Calculated properties

free-standing (010) slab of antipolar orthorhombic (Pbca) ZrO2 with 8 cation layers, indexed on a 10.1 × 5.3 × 5.1 Å cell, bare; r2SCAN+rVV10 (remark: this method missed its lab check); surface relaxation of the metal-layer spacing d_1,2 compared with the bulk crystal (first layer outermost, mean of both surfaces): -4.2 %; surface relaxation of the metal-layer spacing d_2,3 compared with the bulk crystal (first layer outermost, mean of both surfaces): 0.5 %; surface relaxation of the metal-layer spacing d_3,4 compared with the bulk crystal (first layer outermost, mean of both surfaces): 0.1 %; surface relaxation of the metal-layer spacing d_4,5 compared with the bulk crystal (first layer outermost, mean of both surfaces): -0.1 %
a free-standing (100) film of 6 cation layers cut from antipolar orthorhombic (Pbca) HfO2, indexed on a 10.0 × 5.2 × 5.0 Å cell, with 2 × (O replaced by 2 F) on each face per 26 Å² cell; r2SCAN+rVV10 (remark: not checked against measurements); surface relaxation of the metal-layer spacing d_1,2 compared with the bulk crystal (first layer outermost, mean of both surfaces): 10.2 %; surface relaxation of the metal-layer spacing d_2,3 compared with the bulk crystal (first layer outermost, mean of both surfaces): -1.0 %; surface relaxation of the metal-layer spacing d_3,4 compared with the bulk crystal (first layer outermost, mean of both surfaces): 1.6 %
a free-standing (111) film of 3 cation layers cut from polar orthorhombic (Pca21) Hf0.5Zr0.5O2, polar axis c, Hf and Zr in alternate planes, in-plane lattice relaxed, with areas as cut, bare; r2SCAN+rVV10 (remark: this method missed its lab check); percent change in the distance between cation planes 1 and 2 with respect to the bulk (counting from the positively polarized surface): 2.7 %; percent change in the distance between cation planes 2 and 3 with respect to the bulk (counting from the positively polarized surface): 2.7 %